First-principles data

| compound | system | functional | remark | result |
|---|---|---|---|---|
| acac-release step BHOC(CH3)(CHC(CH3)(O))* ⟶ acac* + BH* at the Rh(100) surface | acac: acetylacetonate | harmonic transition-state theory on rev-vdW-DF2 | this method missed its lab check on barriers; a bond is so stretched that an adsorbate may be little more than its pieces; a lower path, on which other bonds change too, may exist; the barrier may be far too high, as the path may not begin at the reactant's lowest pose; further bonds break past the saddle | 200 °C forward rate constant, log10(k/s⁻¹) 4.3; 300 °C forward rate constant, log10(k/s⁻¹) 6.0; 400 °C forward rate constant, log10(k/s⁻¹) 7.2 |
| reaction Ir(cod)(Cp)* → Ir(cyclo[CCH2CH2CHCHCH2CH2CH])(Cp)* + H* on Ir(211) precovered with 7.7 NH per nm² | 1.82 nm² cell, cod: 1,5-cyclooctadiene | harmonic transition-state theory on optB88-vdW//rev-vdW-DF2 | the same calculation in rev-vdW-DF2 missed its lab check on clean surfaces' barriers; an adsorbate's ring lies on the surface, and has nearly left its metal; may be too fast, as any rise to the separated fragments isn't counted | 200 °C forward rate constant, log10(k/s⁻¹) 6.3; 300 °C forward rate constant, log10(k/s⁻¹) 7.7; 400 °C forward rate constant, log10(k/s⁻¹) 8.7 |
| the reaction HI* → H* + I* on Mo(110) precovered with 1.7 C6H6 per nm² | 1.75 nm² cell | harmonic transition-state theory on RPBE//rev-vdW-DF2 | - | 200 °C forward rate constant, log10(k/s⁻¹) 12.4; 300 °C forward rate constant, log10(k/s⁻¹) 12.5; 400 °C forward rate constant, log10(k/s⁻¹) 12.6; base-10 logarithm of the per-site reverse rate constant in s⁻¹ at 300 °C and unit coverages -7.4 |
| step CH3CH(CH3)OH* → CH3CH(CH2)OH* + H* on COD-precovered Ru(0001) (1.3 COD/nm²) | 1.59 nm² cell, cod: 1,5-cyclooctadiene | harmonic transition-state theory on RPBE//rev-vdW-DF2 | may be too fast, as any rise to the separated fragments isn't counted; the reactant is unbound in this method, so this means little | 200 °C forward rate constant, log10(k/s⁻¹) 1.7; 300 °C forward rate constant, log10(k/s⁻¹) 3.5; 400 °C forward rate constant, log10(k/s⁻¹) 4.8 |